Calculated properties

| compound | space group | system | functional | remark | result |
|---|---|---|---|---|---|
| As4BrCl3Mg8 | #166 | - | DFT-PBE | doubtful | hole eff. mass (directional harmonic avg.) 0.258 mₑ |
| TiP-type ZrAs | P63/mmc | neutral H interstitial, 32-atom cell | DFT (LDA) | - | density of states within about 0.4 eV of the Fermi energy 0.374 states/eV per atom |